DFT results

Gd3Si6N11 (P4bm) by DFT-r2SCAN -> mean Bader charge on gadolinium atoms 2.03 e, mean Bader charge on silicon atoms 3.19 e, mean Bader charge on nitrogen atoms -2.29 e
Tm2In (P63/mmc) by DFT-r2SCAN -> free-carrier plasma frequency 3.21 eV, root-mean-square Fermi velocity 3.23 ×10⁵ m/s, bulk resistivity × electron mean free path 17.4 ×10⁻¹⁶ Ω m², smallest principal plasma frequency 2.83 eV, Drude plasma energy (maximum over directions) 3.86 eV, resistivity–mean free path product along the best axis 11.9 ×10⁻¹⁶ Ω m²
Cu6Al (R-3) by DFT-r2SCAN -> ρλ along the worst axis 7.96 ×10⁻¹⁶ Ω m²
SrLaCuSi3 (Fmmm) by DFT-r2SCAN -> reflectance dip wavelength 460 nm, reflectivity at the dip wavelength 41 %
Zr3Cu4Sn4 (I-42m) by DFT-r2SCAN -> ε_1 at 633 nm 4.3, Im(ε) at 633 nm 21
TlPb2InCl8 (P2/m) by r2SCAN+rVV10 -> conduction-band effective mass 0.86 mₑ
Ho7Rh3 (P63mc) by DFT-r2SCAN -> intensity reflection coefficient at 450 nm 51 %, intensity reflection coefficient at 550 nm 49 %, intensity reflection coefficient at 633 nm 53 %, intensity reflection coefficient at 650 nm 54 %
Li4MnF7 (P-1) by r2SCAN+U -> theoretical smallest valence-to-conduction band separation at the same k-point 2.04 eV
Ca3PtSn3Bi2 (P-62m) by r2SCAN+rVV10 -> Ca 3d partial density of states at the Fermi level per eV per Ca atom 0.26, Pt 5d partial density of states at the Fermi level per eV per Pt atom 0.34, Sn 5s partial density of states at the Fermi level per eV per Sn atom 0.11, Sn 5p partial density of states at the Fermi level per eV per Sn atom 0.40, Bi 6s partial density of states at the Fermi level per eV per Bi atom 0.029, Bi 6p partial density of states at the Fermi level per eV per Bi atom 0.33
Y5Ag4Zn (P4/mmm) by DFT-r2SCAN -> elastic modulus c11 106 GPa, elastic modulus c12 52.8 GPa, elastic modulus c13 54.3 GPa, elastic modulus c33 103 GPa, elastic modulus c44 36.6 GPa, elastic modulus c66 37.5 GPa
La3Ag3Bi4 (I-43d) by r2SCAN shifted to the HSE06 gap + spin-orbit coupling -> refractive index in the long-wavelength limit 4.93, electronic dielectric constant 24.3, refractive index at 589 nm 4.47, absorption threshold for vertical transitions at α = 1 μm⁻¹ 0.77 eV, theoretical excess of the optical onset over the energy gap 0.26 eV, absorption threshold for vertical transitions at α = 10 μm⁻¹ 1.08 eV
ordered Hf0.5Zr0.5B2 (Pmmm) by DFT-r2SCAN -> Hf 5d orbital occupancy per atom 3.0, centre of gravity of the occupied Hf 5d states with respect to the Fermi energy -4.16 eV, Zr 4d orbital occupancy per atom 3.0, centre of gravity of the occupied Zr 4d states with respect to the Fermi energy -3.93 eV, B 2p orbital occupancy per atom 2.5, centre of gravity of the occupied B 2p states with respect to the Fermi energy -5.13 eV